Simulation summary

With rev-vdW-DF2 on r2SCAN+rVV10 geometries, we obtain for the reaction Si-O + CH3OH → Si-OCH3 + H-O of one molecule with one Si-O bond in amorphous SiOCN with 11% H (modelled as Si40O40N18C10H14) (lowest found in a search over such bonds) (remark: barely checked against measurements; the glass is a bond-switching model; probably about 0.2 eV too low, to judge by coupled cluster on molecules) a transition state energy E$_{TS}$ (referenced to the free gas and pristine glass) of 0.01 eV. With PBE0-D3(BJ) on r2SCAN+rVV10 geometries, we obtain for the reaction Si-H + HBr → Si-Br + H2 of one molecule with one Si-H bond in silicon-rich hydrogenated amorphous silicon nitride (SiN:H) with 13% H (modelled as Si52N56H16) (at one 1.5 Å bond picked for a low transition state and for a low product, with the attacked Si bonded to 1 H, 2 N and 1 Si, and the leaving H to 1 Si) (remark: barely checked against measurements; the glass is a bond-switching model; probably about 0.2 eV too low, to judge by coupled cluster on molecules) a transition state energy E$_{TS}$ (referenced to the free gas and pristine glass) of -0.09 eV and an E$_{act}$ with respect to the molecule's most favorable state next to the bond of 0.32 eV.